{"formula": "Pu2BrCl4", "sg": "R-3m", "xc": "r2SCAN+U", "unscreened plasma energy of free electrons [eV]": 0.45, "least unscreened plasma energy over polarisations [eV]": 0.33, "lowest plasmon [eV]": 0.43, "interband onset [eV]": 2.64, "width of clear window above plasmon [eV]": 2.21, "sunlight absorbed by an opaque piece [%]": 88}